CaCuGe3Pd2Sr (#1) by r²SCAN+D3(BJ) (remark: doubtful: it includes the strain energy of another functional's geometry) -> energy of mixing from Ca2Pd2CuGe3 and Sr2Pd2CuGe3 in the Amm2 structure 6.753 meV/atom